clean Ru(0001) surface, reaction MoO2Cl2 → MoOCl2* + O* at a full inhibitor layer of pyridine (bound by pyridine → pyridine*; 2.5 per nm²), surface cell area 1.57 nm² by r2SCAN+rVV10 -> d$_{TS}$(Mo–O), reacting atoms 2.46 Å, d$_{TS}$(Mo–Ru), reacting atoms 2.99 Å, d$_{TS}$(O–Ru), reacting atoms 2.18 Å
hydroxylated monoclinic HfO2(-111), with 2.3 terminal OH and 2.3 bridging OH per nm², O atom (bonded to C, and to Hf of the surface) of intact adsorbed acetone, coverage 0.76 per nm² by r2SCAN+rVV10 (remark: a bond of the surface opens) -> O–C bond length 1.36 Å, O(adsorbate)-Hf(surface) bond distance 2.04 Å, height above the topmost non-hydrogen atom of the adsorbate-free surface 0.1 Å
p(2×2)-O/Ir(111) (0.25 ML, fcc hollow), surface O atom (bonded to Ir, and to C of the adsorbate; 0.8 Å above the adsorbate-free surface's top heavy atom) beside intact adsorbed aniline, surface coverage 0.98 nm⁻² by r2SCAN ΔSCF on r2SCAN+rVV10 geometries (remark: its lab check passed, but had no case like this; a bond of the surface opens) -> O 1s core-level binding energy relative to E$_{F}$ (calibrated against one experimental peak) 529.67 eV
aluminum nitride (AlN), point defect Cr$_{\mathrm{i}}$ by hybrid DFT (HSE06) (remark: a lower state may be missing; this method missed its lab check on levels) -> 0–0 transition energy for hole capture starting from charge state +1 2.88 eV, reorganization energy for hole capture by the q = +1 defect 0.68 eV, average phonon energy ⟨ħω⟩ for hole trapping at a defect of charge +1 91 meV, lower bound on the Huang–Rhys factor S for hole capture in charge state +1 7.4, ΔE$_{b}$ (classical, nonradiative hole capture, q = +1) 1.79 eV, peak emission energy E$_{em}$ for hole capture at charge +1 (if radiative) 2.20 eV
SiO$_{2}$ on pseudomorphic Si$_{0.75}$Ge$_{0.25}$(001) with the in-plane lattice constant of Si, Si dangling bond (backed by two Si and one Ge, a centre of the Pb family) near the interface, 0.9 Å into the Si0.75Ge0.25 from interface 1, total charge 0, reaction: Si• + H2 → Si-H + H by RPBE + transition-state theory with a kT/h prefactor (remark: one path at one site in one model; the released atom ends up bonded, not free; the same calculation in HSE06 missed its lab check) -> lg(k$_{f}$/s⁻¹), ZPE-corrected, at 125 °C -1.4, lg(k$_{f}$/s⁻¹), ZPE-corrected, at 400 °C 4.7
gas-phase dissociative ionization e⁻ + GeMeBr3 → GeBr3⁺ + CH3 + 2 e⁻ by r2SCAN-D4//ωB97X-D3(BJ) (remark: not checked against measurements) -> minimum energy thermochemically required for the reaction at 0 K 11.07 eV
MoO2 adsorbed on Si-terminated Mo3Si(110) by detailed balance with unit sticking on rev-vdW-DF2 (remark: this method missed its lab check on binding energies) -> log10(k$_{d}$/s⁻¹) for desorption at 200 °C -42.6, log10(k$_{d}$/s⁻¹) for desorption at 300 °C -32.0, log10(k$_{d}$/s⁻¹) for desorption at 400 °C -24.5
aqueous cleavage of the Ga-N bond of [Ga(OH)3-NH2]⁻ (a cluster model of GaN in an alkali) by H2O2 (keeping its O-O bond), with 3 extra explicit water molecules and 1 M etchant, route where the new group first attaches to the metal by PBE0-D3(BJ)/SMD//B3LYP-D4 (remark: this method missed its lab check; the metal has fewer neighbors than in many solids, so may react far more easily than its film; the metal may hold too few waters; ωB97M-V's barriers on metals are below measured ones) -> activation free energy at 25 °C (largest rise from the reactants or any earlier minimum) 27.1 kJ/mol, per-bond log10 TST rate (rate in s⁻¹) for 1 M etchant at T = 25 °C 8.0